Simulation summary

[LAK on r²SCAN geometries] amorphous InGaZnO₄ generated with a cooling rate of 270 K/ps, Ga atom (bonded to 4 O; 3.68 Å from the defect) at an O vacancy holding one H (charge +1; as H on metal; the missing O was bonded to 1 Ga and 3 Zn; nearest metals Ga at 1.8 Å, Zn at 2.1 Å, Zn at 2.3 Å, Zn at 2.8 Å and Zn at 2.9 Å) (remark: such values missed their lab check; a learned potential made the glass): quadrupole coupling C_Q of ⁷¹Ga = -13.9 MHz